We ran r²SCAN on Mg on Al's site next to Si on Al's site in α-Al2O3 (R-3c) (in its lowest form at each charge) (remark: not checked against measurements) and found that its lowest eigenvalue of the elastic dipole tensor in charge state 0 (positive for lattice expansion) is 1.4 eV, its intermediate eigenvalue of the elastic dipole tensor in charge state 0 (positive for lattice expansion) is 1.4 eV and its P_1 in the 0 charge state (elastic dipole principal values ordered P_1 ≥ P_2 ≥ P_3, positive for dilatation of the crystal) is 1.5 eV.